With LAK on r²SCAN geometries, we obtain for a Zn atom (bonded to 3 O; to 4 O without the defect; 2.25 Å from the defect) at an O vacancy (charge +2; the missing O was bonded to 1 In, 1 Ga and 1 Zn; nearest metals Zn at 2.2 Å, Ga at 3.0 Å, Zn at 3.4 Å, In at 3.4 Å and Zn at 3.4 Å) in amorphous InGaZnO4 of low density (5.24 g/cm³) (remark: such values missed their lab check; a learned potential made the glass; the structure isn't a minimum in HSE06; includes a lasting rearrangement of the glass) a ⁶⁷Zn quadrupole coupling constant (C_Q) of 55.3 MHz.